Simulation summary

Formula; System; Theory; Remark; Isotropic C1̄3 hyperfine parameter of the atom with the largest spin population, charge -1 [MHz]
C on Si's site near the interface of nitrided SiO2 on the polar faces of 4H-SiC; 0.9 Å into the amorphous SiO2 from interface 2, the C face, (000-1), of 4H-SiC against nitrided SiO2, at a site bonded to 1 C + 3 O; HSE06; "one site in one model; its depth differs with its charge; this method missed its lab check"; 596.5